Simulation summary

B-for-Si substitution at a Si dangling bond with three N back-bonds near the interface of Si₃N₄ on polar GaN surfaces, Si₃N₄/GaN interface #2 (N-polar, (0001̄)), 1.0 Å on the amorphous Si₃N₄ side by HSE (remark: one site in one model; not checked against measurements) => passivation reaction energy (negative if exothermic) exchanging atoms with α-rhombohedral B and Si (Fermi level at mid-gap of GaN) 0.51 eV